DFT results

| formula | method | remark | log10 K<sub>assoc</sub> at T = 25 °C |
|---|---|---|---|
| equilibrium [ZnCl<sub>2</sub>(H<sub>2</sub>O)<sub>2</sub>](aq) + Cl⁻(aq) ⇌ [ZnCl<sub>3</sub>(H<sub>2</sub>O)]⁻(aq) + H<sub>2</sub>O | r2SCAN-D4/SMD//B3LYP-D4 with 12 explicit outer waters | the same calculation in ωB97M-V/SMD missed its lab check; the method's mean absolute error on like measurements is 1.9 log units | -2.5 |